Simulation summary

Within DFT-PBE, tetragonal Ba₂HfVO₆ (space group P4/mmm, tetragonal) is found to have a magnetic moment per atom of 0.10 μB per atom.
tetragonal Ge₃Si (space group P-4m2, tetragonal) was studied in SevenNet-0 (machine-learned potential), where its E_f equals -0.01 eV atom⁻¹.
Within DFT-PBE, hexagonal Y₃Cr₇B₂ (space group P6₃/mmc, hexagonal) is found to have an E_f of 0.14 eV atom⁻¹.
Within DFT-PBE, CoCu2Au3In6 (space group P2/m) is found to have a density of states within about 0.4 eV of the Fermi energy of 0.433 states/eV per atom.
Within HSE03, Mg2GeZnO4 (space group R3m) is found to have a calculated direct gap Eg,dir of 3.016 eV.
Within GFN1-xTB (tight binding), trigonal titanium dioxide (TiO₂) (space group P3₂21, trigonal) (-1.6% biaxial strain in the (0001) plane) is found to have an E_strain of 1.647 meV per atom and a ⟨σ∥⟩ (tension positive) of -0.969 GPa.
orthorhombic LiGaVS₄ (space group Imma, orthorhombic) (+3% biaxial strain in the (100) plane) was studied in DFT-PBE, where its magnetic moment per atom equals 0.16 μB per atom.
tetragonal ThNi₄Al₈ (space group I4/mmm, tetragonal) was studied in PET-OMat-S (machine-learned potential), where its E_f equals -0.56 eV atom⁻¹.